r2SCAN meta-GGA gives PuRu3B2 (space group P6/mmm) a formation energy of -0.49 eV per atom.

r2SCAN meta-GGA gives BaCd<sub>2</sub> (space group #191) (remark: doubtful: it relaxed to a cell whose proportions differ from the given one's by over 8%) a formation energy of -0.37 eV per atom.

r2SCAN meta-GGA gives Pb<sub>4</sub>Bi<sub>2</sub>O (space group #139) a formation energy of -0.27 eV per atom.

r2SCAN+rVV10 gives BaAu<sub>2</sub>Pb<sub>2</sub> (space group #11) (remark: doubtful: it includes the strain energy of another functional's geometry) a formation energy of -0.54 eV per atom.

RPA@r2SCAN predicts that AlW<sub>3</sub> (space group #71) has a formation energy of 0.06 eV per atom.

rev-vdW-DF2 gives TaPt<sub>2</sub>Se<sub>3</sub>Te<sub>3</sub> (space group #156) a formation energy of -0.37 eV per atom.

BEEF-vdW gives CdSiAsN (space group #24) a formation energy of -0.15 eV per atom.

DFT (PBEsol) gives Sn<sub>2</sub>NbTe<sub>4</sub> (space group #12) a formation energy of -0.18 eV per atom.

PET-OMAD-S (machine-learned potential) gives Sc<sub>3</sub>Pd<sub>2</sub>Sn<sub>4</sub> (space group #174) a formation energy of -0.72 eV per atom.

TM gives Ba<sub>2</sub>ScC<sub>4</sub> (space group #139) a formation energy of 1.30 eV per atom.

PET-OMat-S (machine-learned potential) predicts that Pt5CuP (space group P4/mmm) has a formation energy of -0.26 eV per atom.

r2SCAN+rVV10 predicts that Nb<sub>4</sub>ZrSTe<sub>9</sub> (space group #8) has a formation energy of -0.69 eV per atom.